DFT results

PbRe₂O₆ (space group R-3m) | r2SCAN meta-GGA (remark: the magnetic order is undecided) | largest atomic moment: 0.44 μB | magnetisation: 0.00 T | size of the spin polarisation at Fermi level: 0.00 % | lead of parallel spins over the best other order: -5 meV per magnetic atom
LaGaO₃ (100)/LaRhO₃ (100) junction | r2SCAN+rVV10 with HSE06 band edges | valence offset (film less substrate): -1.52 eV | conduction offset (film less substrate): 1.84 eV
MgB₇ (001)/MoSe₂ (0001) | r2SCAN+rVV10 | work of separation: 0.495 J/m² | shortest distance across: 2.71 Å | interface dipole: -0.434 eV
I41/a BaWO4(101) on R-3m Bi2Se3(0001), fit 2 | r2SCAN+rVV10 with HSE06 band edges | valence offset (film less substrate): -0.991 eV | conduction offset (film less substrate): 5.00 eV
MgSb₂O₆ (001)/RuSi (100) junction, coincidence cell 2 | r2SCAN+rVV10 with HSE06 band edges | valence offset (film less substrate): -3.13 eV | conduction offset (film less substrate): -0.551 eV
Mg (0001)/Zr₅Si₃ (10-10) | r2SCAN+rVV10 | work of separation: 2.32 J/m² | shortest distance across: 2.67 Å | contact potential: 0.314 eV
CaB₂O₄ (001)/TiNiSn (110) | r2SCAN+rVV10 | work of separation: 0.786 J/m² | shortest distance across: 1.95 Å | interface dipole: -1.55 eV
SnSe2 on Mo0.75W0.25Se2 | r2SCAN+rVV10 | binding energy: 15.1 meV/Å² | spacing: 3.50 Å | interface dipole: 0.00402 eV
BaCa₂O₃ (space group P-3m1) | r2SCAN meta-GGA | electronic permittivity by r2SCAN: 3.77
Mn₅B₃ (space group I4/mcm) | r2SCAN meta-GGA | formation energy: -0.3 eV/atom
NiMnSb (110)/VTc (110) | r2SCAN+rVV10 | work of separation: 4.15 J/m² | shortest distance across: 2.46 Å | contact potential: -0.327 eV
Bi₂GeTe₄ (0001)/Si (110) junction, coincidence cell 2 | r2SCAN+rVV10 with HSE06 band edges | valence offset (film less substrate): 0.432 eV | conduction offset (film less substrate): -0.340 eV